First-principles data

* gas-phase reaction InH2(tBu) → InH2 + tBu: a collision-limit estimate on PBE0-D3(BJ) (remark: not checked against measurements) log10(k∞,max/s⁻¹) at 200 °C -3.7, log10(k∞,max/s⁻¹) at 300 °C 0.1, log10(k∞,max/s⁻¹) at 400 °C 2.8
* 2H-WSe$_{2}$, Ge substituting for W: r²SCAN+rVV10 with HSE06 band edges lowest stable charge state -2 e